r²SCAN gives CdZnS2 in Cm a density-of-states mass of conduction electrons of 0.18 m_e, a N_c at room temperature of 1.9e+18 cm⁻³, a splitting between the lowest and second-lowest conduction bands of 1.42 eV, an effective hole mass of 0.76 m_e, a density of states effective mass of holes of 1.1 m_e and an effective density of states in the valence band at room temperature of 3.1e+19 cm⁻³. r²SCAN predicts that K4Mo3O7(O2)4·2H2O in No. 2 has a ΔH_f of -1.58 eV per atom. r²SCAN gives Ca2AuN in No. 166 a ratio of bulk to shear moduli (K/G) of 1.82, a longitudinal wave velocity of 4.21 km/s, a shear sound velocity of 2.37 km/s, a Debye sound velocity v_D of 2.64 km/s, a Debye temperature (Θ_D) of 288 K and a minimum lattice thermal conductivity of 0.67 W/m-K. r²SCAN predicts that CuAu8Ge2 in No. 12 has a plasma frequency of 5.48 eV, a v_F,rms of 8.18 ×10⁵ m/s, a bulk resistivity × electron mean free path of 14.1 ×10⁻¹⁶ Ω m², a plasma frequency along the direction where it is lowest of 5.14 eV, a maximum plasma frequency of 5.66 eV and a best-axis ρλ of 13.4 ×10⁻¹⁶ Ω m².